Simulation summary

* As segregated at the Σ5 (310)[001] symmetric tilt grain boundary in fcc Cu, areal solute density 1/0.81 nm⁻²: r2SCAN meta-GGA (remark: only its sign was checked against measurements) Rice-Wang change in work of separation per solute atom, solute at its most stable site on either fracture surface (negative if embrittling) -1.20 eV, ΔW_sep per unit area with the solute on its preferred fracture surface, at the most stable site -0.24 J/m2
* Ga at the Σ13 (431)[-111] symmetric tilt grain boundary in bcc Mo, one solute atom per 1.01 nm²: r2SCAN meta-GGA (remark: only its sign was checked against measurements) Rice-Wang change in work of separation per solute atom, solute at its most stable site on either fracture surface (negative if embrittling) -1.11 eV, ΔW_sep per unit area with the solute on its preferred fracture surface, at the most stable site -0.18 J/m2